{"compound": "gaseous GaF3(thf)", "system": "name: trifluoro(tetrahydrofuran)gallium", "method": "ωB97M-V//ωB97X-D3(BJ)", "cation ΔE_relax (neutral geometry → loosely bound fragments) [eV]": -1.21}
{"compound": "HfN", "space_group": "Fm-3m", "system": "Ni on N's site", "method": "optB86b-vdW on r2SCAN geometries", "remark": "not checked against measurements", "heat of solution of nickel (references: bulk Ni, N2) [eV]": 4.87}
{"compound": "GaN", "space_group": "F-43m", "system": "Sb on Ga's site at the intrinsic stacking fault on (111), charge 0", "method": "r2SCAN", "remark": "not checked against measurements", "E_seg at the site nearest the fault plane, negative for binding [eV]": 0.058, "ΔE_seg (most favorable site near the fault, negative = segregation favored) [eV]": -0.011, "change in fault energy per 1% of sites, estimated for a dilute random solid solution [mJ/m²]": 2.2}
{"compound": "Si(100)-(2×1), with one H on each dimer atom", "system": "reaction Si-H* + Mo(NMe2)4 → Si-Mo(NMe2)3* + HNMe2 (Mo(NMe2)4 = tetrakis(dimethylamido)molybdenum), 1.18 nm² cell, gas at 10 Pa", "method": "transition-state theory on rev-vdW-DF2//r2SCAN+rVV10", "remark": "this method missed its lab check on sticking probabilities; a higher saddle may lie on the way", "log10 of the reaction probability at 250 °C": -5.9}
{"compound": "InGaZnO4 (R3m) with Si on 6.25% of the Ga sites (7.7×10²⁰ cm⁻³)", "system": "crystal with Ga and Zn in separate layers, periodic array of neutral dopants, at the undoped r2SCAN lattice, no spin-orbit coupling", "method": "r2SCAN", "remark": "not checked against measurements", "E_F relative to the CB edge (undoped host, rigid bands, equal number of added electrons) [eV]": 1.000, "g(E_F) of the undoped host in the rigid-band model at equal electron concentration [per eV per cm³]": 1.5e+21}
{"compound": "4H-carborundum", "system": "oxygen-oxygen pair (O_i–O_i), 4H polytype, charge -1, spin 1/2, about C1 symmetry, nucleus: O with 1 C at 1.42 Å and 2 Si at 1.63 to 2.10 Å, part of the defect, 3.0 Å from the atom with the most spin", "method": "r2SCAN on HSE06 geometries", "remark": "this charge is never the stable one", "electric quadrupole interaction constant eQV_zz/h of O-17 [MHz]": -7.75, "integrated spin magnetization in the atom's Voronoi volume [electrons]": 0.000}
{"compound": "cubic copper", "space_group": "Fm-3m, No. 225", "system": "vacancy (VCu)", "method": "r2SCAN", "point-defect relaxation volume from a 108-site supercell calculation [Å3]": -3.7, "vibrational part of the entropy of formation, ΔS_vib^f [k_B]": 0.8}
{"compound": "diffusion of the interstitial O along the Σ3 (111)[1-10] symmetric tilt grain boundary in CsCl-type IrAl", "method": "PBEsol", "remark": "not checked against measurements", "ΔE_seg (reference: same defect in bulk IrAl, negative = segregation favored) [eV]": -2.34}
{"compound": "low-density amorphous structure of InGaZnO4 at 5.24 grams per cubic centimetre", "system": "O atom (bonded to 2 Ga and 1 Zn; 3.93 Å from the defect) at interstitial H (charge -1; as H on metal; nearest metals In at 1.8 Å, In at 2.8 Å, Ga at 3.0 Å, Zn at 3.2 Å and In at 3.3 Å)", "method": "LAK on r2SCAN geometries", "remark": "such values missed their lab check; a learned potential made the glass; usually not the lowest form at this charge; includes a lasting rearrangement of the glass", "¹⁷O quadrupolar coupling constant C_Q [MHz]": 4.90}
{"compound": "Ge(110) surface with each topmost Ge atom bonded to one H atom", "system": "etch step (*Ge)(*GeH)2GeH + H2(g) → (*Ge)(*GeH)GeH2 + *GeH2 (H2 breaking the Ge-Ge chain bond), A_cell = 1.36 nm²", "method": "r2SCAN+rVV10", "ZPE(TS) − ZPE(adsorbed reactant) [eV]": 0.00, "zero-point vibrational energy (ZPVE) contribution to the transition state energy relative to isolated reactants [eV]": 0.04, "change in zero-point energy upon adsorption, before reaction [eV]": 0.03, "zero-point vibrational energy (ZPVE) contribution to the reaction energy from isolated reactants to product [eV]": 0.14}
{"compound": "PFO* → PF* + O* on Rh(211)", "method": "harmonic transition-state theory on rev-vdW-DF2", "remark": "this method missed its lab check on barriers; the barrier may be too low, as DFT didn't follow the whole path", "log10(k_1/s⁻¹), forward step, T = 200 °C": 4.4, "log10(k_1/s⁻¹), forward step, T = 300 °C": 5.8, "log10(k_1/s⁻¹), forward step, T = 400 °C": 6.8, "log10 of the reverse rate coefficient in s⁻¹ per surface site at 300 °C, for unit coverages of the reacting species": 1.8}
{"compound": "La-doped m-HfO2 (P21/c), 6.25 cat% La, with 1.56% compensating O vacancies", "system": "+1% biaxial strain relative to the polar phase's (001) plane, lowest-energy orientation for this phase, one Hf30La2O63 SQS cell", "method": "PBEsol", "remark": "not checked against measurements", "mean static relative permittivity at constant strain": 19.7, "static relative permittivity perpendicular to the film plane, strain held fixed, long axis along the normal and twofold axis lying in the plane": 16.5, "mean optical dielectric constant": 4.96, "lowest eigenvalue of the clamped static dielectric tensor": 16.2, "intermediate principal component of the static permittivity tensor (clamped)": 21.2, "maximum principal static dielectric constant, strain-clamped": 21.5}
{"compound": "Ti–I pair (neutral atoms, isolated)", "system": "lowest of the calculated electronic states", "method": "scalar-relativistic r2SCAN", "E(next) − E(lowest) for the electron configurations found at R = 1 Å [eV]": 0.01, "E(next) − E(lowest) for the electron configurations found at R = 1.1 Å [eV]": 0.70, "E(next) − E(lowest) for the electron configurations found at R = 1.2 Å [eV]": 0.64, "E(next) − E(lowest) for the electron configurations found at R = 1.3 Å [eV]": 0.05, "E(next) − E(lowest) for the electron configurations found at R = 1.4 Å [eV]": 0.49, "E(next) − E(lowest) for the electron configurations found at R = 1.5 Å [eV]": 0.28}
{"compound": "SiI4 adsorbed on Ru(0001), with a quarter layer of O in hcp hollows (2×2)", "system": "coverage 0.99 per nm², intact", "method": "r2SCAN+rVV10", "remark": "not checked against measurements; at best metastable, as a reacted form is lower in r2SCAN+rVV10", "binding energy to the surface (negative if bound) [eV]": -3.31}
{"compound": "a-HfO2 (6.7 OH/nm²)", "system": "inhibitor layer of trichloro(propyl)silane (bound by Si(nPr)Cl3 + H* → SiC3H7Cl2* + HCl), 1.19 nm² slab cell, inhibitor loading 0.8 molecules/nm²", "method": "r2SCAN+rVV10", "remark": "one patch of a glass that a learned potential made", "surface coverage θ from the molecules' van der Waals radii": 0.33, "diameter of the largest opening between the molecules [Å]": 7.6, "mean h_top of the molecules, measured from the surface [Å]": 3.4}
{"compound": "single Ru adatom on W(110) with Zn in a quarter of its top layer", "method": "transition-state theory on PBEsol with r2SCAN+rVV10's prefactor", "remark": "not checked against measurements; the added element's arrangement is assumed", "adatom hop rate per path along the easy diffusion direction at 25 °C [s⁻¹]": 1.4e-13, "adatom hop rate per path along the easy diffusion direction at 100 °C [s⁻¹]": 1.6e-08, "adatom hop rate per path along the easy diffusion direction at 250 °C [s⁻¹]": 0.0097, "adatom hop rate per path along the easy diffusion direction at 400 °C [s⁻¹]": 15}
{"compound": "hexagonal tantalum(III) nitride", "space_group": "P-6m2, No. 187", "system": "He trapped at a vacancy of Ta", "method": "PBEsol on rescaled r2SCAN geometries", "remark": "not checked against measurements", "log₁₀ c_v for 50% He trapping at 100 °C (c_v in vacancies per host atom)": -54.3, "log₁₀ c_v for 50% He trapping at 400 °C (c_v in vacancies per host atom)": -30.5, "log₁₀ c_v for 50% He trapping at 800 °C (c_v in vacancies per host atom)": -19.4}
{"compound": "rutile TiO2 with 2 B for Ti and 1 O vacancy in 12 formula units", "system": "lowest arrangement found, stress-free, space group P1", "method": "PBEsol", "remark": "not checked against measurements; the rutile cell is partly reconstructed; the rutile cell can't hold a distortion that may lower it", "lowest Γ-point optical phonon frequency (35-atom cell, no LO-TO splitting) [1/cm]": 79, "highest optical phonon frequency at q = 0 (35-atom cell, no non-analytical correction) [1/cm]": 1193}
{"compound": "transition state of the gas-phase oxidative addition MoCp(CO)(NO) + NH3 → MoH(NH2)Cp(CO)(NO)", "system": "along the singlet reaction coordinate", "method": "ωB97X-D3(BJ)", "breaking nitrogen–hydrogen bond distance [Å]": 1.59, "N-H Mayer bond order (breaking bond)": 0.30, "Mo···N separation in the nascent bond [Å]": 2.16, "Mayer bond order of the incipient Mo···N bond": 0.65, "Mo···H separation in the nascent bond [Å]": 1.71, "Mayer bond order of the incipient Mo···H bond": 0.51}
{"compound": "Sn single atom on pristine 1T-phase PtS2 monolayer, free-standing", "method": "r2SCAN+rVV10", "remark": "not checked against measurements", "barrier to cross the sheet from its most stable binding site [eV]": 3.15}
{"compound": "dissociative electron attachment to gas-phase B(CF3)2 producing B(CF3)⁻ and CF3", "method": "B2GP-PLYP-D3(BJ)//ωB97X-D3(BJ)", "remark": "not checked against measurements", "thermodynamic energy threshold E_thr at 0 K [eV]": 2.27}
{"compound": "adsorbate-free Mo(110) surface", "system": "ordered monolayer of the phosphonic acid C8H19O3P (R-PO(OH)2 → RPO3* + H2, R = octyl), molecular coverage 3.58 nm⁻², 1 per periodic cell", "method": "rev-vdW-DF2", "remark": "this kind of calculation missed its lab check", "ML thickness (top atom of uncoated substrate to top atom of film, leaving out H) [Å]": 9.6}
{"compound": "a-InGaZnO (In:Ga:Zn = 1:3:6)", "system": "Ga atom (neighbours O at 1.81, 1.81 and 1.81 Å; nearest metal Ga at 2.73 Å; 1.76 Å from the defect) at an O vacancy (charge +1; the missing O was bonded to 2 Ga and 1 Zn; nearest metals Ga at 1.6 Å, Ga at 1.8 Å, Zn at 2.5 Å, Ga at 3.4 Å and Zn at 3.5 Å)", "method": "r2SCAN", "remark": "a learned potential made the glass; this form is never the stable one in HSE06", "N_s↑ − N_s↓ in the atom's PAW sphere [electrons]": 0.026, "p-projected spin density integrated over the atomic PAW sphere [electrons]": 0.073, "d component of the site-projected spin magnetisation (PAW sphere) [electrons]": 0.016}
{"compound": "first intermediate in the aqueous cleavage of the Si-C bond of SiF-CH2 at a corner of the cage Si4(CH2)6, whose other corners bear H (a cluster model of SiC) by water", "system": "3 further explicit waters, in pure water, associative path; at this point: adduct", "method": "ωB97M-V/SMD//B3LYP-D4", "Wiberg bond index of the Si–C bond to the leaving group": 0.70, "IAO atomic charge at the Si centre [e]": 1.58, "IAO-derived partial atomic charge on the C being displaced [e]": -1.10, "bond order (Wiberg) of the new Si–O linkage": 0.52}
{"compound": "WSe2 (3 layers, stacked AbA BcB CaC)", "system": "site order bottom to top, uppercase = anion, symmetric double-gate doping, T_el = 300 K, fixed ions, ΔV = V_vac(top) − V_vac(bottom), each extrapolated to the midplane of the outermost atoms", "method": "rev-vdW-DF2 with spin-orbit coupling", "remark": "the same calculation in r2SCAN+rVV10 missed its lab check", "potential step at an n-type carrier density of 3×10¹³ cm⁻² [mV]": -29.5}
{"compound": "cyclo[CH(SiCl2)CHCHCHCH]* → cyclo[CH(SiCl)CHCHCHCH]* + Cl* on Ni-terminated δ-Ni2Si(100) (axes b < a < c)", "method": "rev-vdW-DF2", "remark": "this method missed its lab check", "forward barrier E_a,fwd, referenced to the adsorbed reactant [eV]": 0.28}
{"compound": "Cu2O(100) with 5.6 bridging OH/nm² (model of native copper oxide)", "system": "H2O adsorbed on a full inhibitor layer of (dimethylamino)trimethylsilane (bound by SiMe3(NMe2) + H* → SiC3H9* + C2H7N; 2.8 per nm²), 1.43 nm² surface unit cell, gas-phase pressure of 10 Pa", "method": "transition-state theory on r2SCAN+rVV10", "remark": "this method missed its lab check on layers' densities and losses", "log10 θ_eq of the intact molecule at 250 °C, neglecting reactions": -9.7}
{"compound": "a shorted capacitor of polar (Pca21) Hf0.5Zr0.5O2 (001) between Mo(110) electrodes", "system": "8 cation planes thick, ordered alloy, bcc Mo strained to fit the film, abrupt single-domain model, polarization counted from cubic fluorite, with 1/6 O added for each outermost cation at its top interface, polarized toward the top interface, at the interface that the polarization points away from", "method": "r2SCAN+rVV10", "remark": "not checked against measurements", "density of atomic contacts across the interface between film-side O and electrode-side Mo [per nm²]": 18.9, "minimum O(film)–Mo(electrode) interatomic distance d_min [Å]": 2.06, "average O–Mo contact length (O in the film, Mo in the electrode) [Å]": 2.19, "density of atomic contacts across the interface between film-side Hf and electrode-side Mo [per nm²]": 12.6, "minimum Hf(film)–Mo(electrode) interatomic distance d_min [Å]": 2.94, "average Hf–Mo contact length (Hf in the film, Mo in the electrode) [Å]": 3.41}
{"compound": "the reaction SiCl* + H* → HCl* + Si* on Si-terminated TaSi2(10-12)", "method": "RPBE//rev-vdW-DF2", "E_act vs. separately adsorbed reactants [eV]": 1.74}
{"compound": "a free-standing (11-20) film of 6 cation layers cut from α (corundum, R-3c) Al2O3", "system": "indexed on a 4.8 × 4.8 × 13.0 Å cell, with 1 H2O taken up on each face per 36 Å² cell", "method": "r2SCAN on r2SCAN+rVV10 geometries", "remark": "not checked against measurements; sensitive to the arrangement of H", "absolute difference in E_vac between the top and bottom surfaces [eV]": 0.00}
{"compound": "gas-phase dissociative ionization e⁻ + GaMeEt → GaMe + C2H5⁺ + 2 e⁻", "method": "CCSD(T)//ωB97X-D3(BJ)", "remark": "not checked against measurements", "thermodynamic energy threshold E_thr at 0 K [eV]": 9.27}
{"compound": "a-InGaZnO (In:Ga:Zn = 1:1:2)", "system": "O vacancy (charge +1; the missing O was bonded to 1 In, 1 Ga and 1 Zn; nearest metals Ga at 1.6 Å, In at 2.0 Å, Zn at 2.4 Å, Zn at 3.2 Å and Zn at 3.3 Å)", "method": "HSE06", "remark": "not checked against measurements; a learned potential made the glass", "energy above the average of the two neighbouring charge states (positive values indicate a form that is never stable) [eV]": 0.33}